First-principles data

compound & system & theory & remark & result \\
\hline
hydroxylated α-cristobalite SiO2(101) (single silanols, 4.9 OH/nm²) & band of the O-H stretch of weakly hydrogen-bonded OH bonded to Si (2 modes per cell) at the reacting site before the step O-MoCl4* + BEt3 → O-MoEtCl3* + BEt2Cl (earlier: MoCl5 binds at O-H and loses Cl as HCl), computational cell 1.6 nm² in area & DFT (PBEsol) & not checked against measurements & I_IR per cell (E ⊥ surface) 210 km/mol \\
clean Si(111)-2×2 with adatoms & band of the antisymmetric Ge-H stretch of GeH3 bonded to Si (4 modes per cell) at the reacting site after the step Ge2H6(g) → GeH3* + GeH3* (at an adatom and the nearest rest atom (bare Si and bare Si)), 1.5 nm² cell & DFT (PBEsol) & not checked against measurements; the product may have lower forms; rough, from few k-points & integrated IR absorption intensity per cell, summed over both in-plane polarisations 610 km/mol \\